Computed values

* trigonal LaY(PO4)2 [P-3m1, no. 164]: DFT-r2SCAN ab-plane effective electron mass 7.3 m0, electron effective mass along the c axis 4.2 m0
* K5AuF8 [I-4]: DFT-r2SCAN ab-plane effective electron mass 6.2 m0
* tetragonal LaPuZn2As2O2 [P4mm, no. 99]: DFT-r2SCAN ab-plane effective electron mass 3.4 m0, electron effective mass along the c axis 7.1 m0
* tetragonal AgIn2AsS2 [I-4m2, no. 119]: r²SCAN+rVV10 ab-plane effective electron mass 0.061 m0, electron effective mass along the c axis 0.097 m0
* NaBi3O4Cl2 [Amm2]: DFT-r2SCAN a-axis electron effective mass 0.38 m0, b-axis electron effective mass 0.39 m0, electron effective mass along the c axis 13 m0
* triclinic C2H14Mn2N2O10P2 [P1, no. 1]: r²SCAN+U+rVV10 conduction-band effective mass at 29° from [110] 0.59 m0, conduction-band effective mass at 23° from [1−10] 0.65 m0, conduction-band effective mass at 5° from [011] 1.1 m0
* Au2GaAlSe4 [I-4]: r²SCAN+rVV10 ab-plane effective electron mass 0.069 m0, electron effective mass along the c axis 0.039 m0
* orthorhombic YF3 [Pnma]: DFT-r2SCAN electron effective mass along the c axis 1.9 m0, b-axis electron effective mass 2.6 m0, a-axis electron effective mass 22 m0
* tetragonal CaCu2F8 [I422, no. 97]: DFT-r2SCAN ab-plane effective electron mass 7.6 m0, electron effective mass along the c axis 2.2 m0
* NpHBr5 [C2/c]: r²SCAN+rVV10 effective mass of electrons in the [101] direction 3.4 m0
* orthorhombic NH4B3H8 [Cmcm, no. 63]: r²SCAN+rVV10 a-axis electron effective mass 0.64 m0, electron effective mass along the c axis 1.0 m0, b-axis electron effective mass 1.4 m0
* Fe3BO6 [Pnma]: r²SCAN+U b-axis electron effective mass 2.8 m0, electron effective mass along the c axis 31 m0
* tetragonal ZnGaAlSe4 [I-4, no. 82]: DFT-r2SCAN ab-plane effective electron mass 0.20 m0, electron effective mass along the c axis 0.24 m0
* monoclinic Pr3ReO8 [P2_1/c, no. 14]: DFT-r2SCAN conduction-band effective mass at 26° from [101] 1.8 m0, b-axis electron effective mass 2.7 m0, conduction-band effective mass at 13° from [10−1] 21 m0
* rhombohedral RaPtH6 [R-3m, no. 166]: DFT-r2SCAN ab-plane effective electron mass 0.45 m0, electron effective mass along the c axis 0.50 m0
* orthorhombic LiTiON [Pmmn, no. 59]: DFT-r2SCAN a-axis electron effective mass 0.89 m0, b-axis electron effective mass 1.0 m0, electron effective mass along the c axis 1.8 m0
* hexagonal ZnTe [P6_3mc, no. 186]: r²SCAN+rVV10 ab-plane effective electron mass 0.13 m0, electron effective mass along the c axis 0.12 m0 [measured: ZnTe (F-43m): electron mass = 0.124 m_e (conduction band edge), electron mass = 0.12 m_e (weighted average over directions)]
* monoclinic AcInO2Se [P2_1/m, no. 11]: DFT-r2SCAN m_e* (15° from a*) 0.27 m0, b-axis electron effective mass 0.35 m0, electron effective mass at 15° from the c axis 0.46 m0
* tetragonal FrCdP [P4/nmm, no. 129]: r²SCAN+rVV10 ab-plane effective electron mass 0.20 m0, electron effective mass along the c axis 1.2 m0
* monoclinic Rb2NiHCl6 [C2/m, no. 12]: r²SCAN+U+rVV10 b-axis electron effective mass 3.4 m0
* monoclinic AgRhF4 [C2/c, no. 15]: DFT-r2SCAN electron effective mass at 6° from the c axis 2.0 m0, m_e* (6° from a*) 3.1 m0, b-axis electron effective mass 4.3 m0
* rhombohedral Cs3La3US8 [R-3m, no. 166]: r²SCAN+rVV10 ab-plane effective electron mass 2.1 m0
* K2BePo2 [Ibam]: r²SCAN+rVV10 electron effective mass along the c axis 0.18 m0, b-axis electron effective mass 0.18 m0, a-axis electron effective mass 0.19 m0
* monoclinic Ac2CdCl8 [C2/m, no. 12]: r²SCAN+rVV10 b-axis electron effective mass 0.61 m0, m_e* (8° from a*) 0.93 m0, electron effective mass at 8° from the c axis 3.3 m0
* monoclinic C12H11N2O8V [P2_1/m, no. 11]: r²SCAN+rVV10 b-axis electron effective mass 1.7 m0, a-axis electron effective mass 3.0 m0
* rhombohedral CuRhS2 [R-3m, no. 166]: DFT-r2SCAN ab-plane effective electron mass 0.38 m0, electron effective mass along the c axis 0.31 m0
* KNaPaTe3 [P21/m]: r²SCAN+rVV10 b-axis electron effective mass 20 m0
* monoclinic CsAc(CO3)2 [C2/c, no. 15]: DFT-r2SCAN m_e* (2° from a*) 0.88 m0, b-axis electron effective mass 1.5 m0, electron effective mass at 2° from the c axis 3.2 m0
* K4Rh3IrS8 [R-3m]: DFT-r2SCAN ab-plane effective electron mass 0.40 m0, electron effective mass along the c axis 1.2 m0
* hexagonal SrPtO3 [P6_3mc, no. 186]: DFT-r2SCAN ab-plane effective electron mass 5.0 m0, electron effective mass along the c axis 1.4 m0
* orthorhombic Sr2CaO3 [Fddd, no. 70]: DFT-r2SCAN b-axis electron effective mass 0.53 m0, a-axis electron effective mass 0.54 m0, electron effective mass along the c axis 0.55 m0
* monoclinic Rb2CeCu2Se4 [C2/m, no. 12]: r²SCAN+rVV10 b-axis electron effective mass 7.6 m0